an O vacancy near the interface of amorphous HfO2 on amorphous In2O3 (0.5 Å into the amorphous In2O3 from interface 2, at a site bonded to 1 Hf + 2 In) was studied in r2SCAN (remark: one site in one model; one charge is only metastable; the glass itself may hold the carrier; the same calculation in HSE06 missed its lab check), where its thermodynamic charge-state transition energy (+1/0) measured from the valence band top of amorphous In₂O₃ equals 1.67 eV.